formula, symmetry, method, reflectivity (450 nm) [%], reflectivity (550 nm) [%], reflectivity (633 nm) [%], reflectivity (650 nm) [%]
Ir₃TiMg₂, #65, DFT-r2SCAN, 50, 49, 53, 54
Al₁₂RhLa₄, #229, DFT-r2SCAN, 57, 60, 59, 59
Mg5AgAl, C2/c, DFT-r2SCAN, 85, 84, 84, 84
Sn₁₂Ni₄La, #204, DFT-r2SCAN, 68, 66, 65, 65
Mn₂TaTi₃, #123, DFT-r2SCAN, 53, 52, 52, 52
InVSc₂N, #123, DFT-r2SCAN, 43, 53, 50, 49
Bi₆LaCa, #123, r2SCAN+rVV10, 66, 69, 73, 73
ZnAg₂Sc₃, #123, DFT-r2SCAN, 41, 38, 47, 49
Y₄GeSb₂Se, #10, r2SCAN+rVV10, 34, 37, 38, 38
Ta6Mo5Sb, Immm, DFT-r2SCAN, 54, 56, 59, 59
Ta₆Si₅, #72, DFT-r2SCAN, 48, 48, 51, 52
BaYPd2Ga2, P-3m1, DFT-r2SCAN, 43, 59, 66, 68
In₆ZnSb₂, #189, r2SCAN+rVV10, 79, 79, 79, 78
Pd4Cu2Au3, C2/m, DFT-r2SCAN, 55, 60, 64, 65
Au₃Sc, #59, DFT-r2SCAN, 39, 50, 56, 56
Pt₆Pd₆Sr, #71, DFT-r2SCAN, 60, 64, 67, 69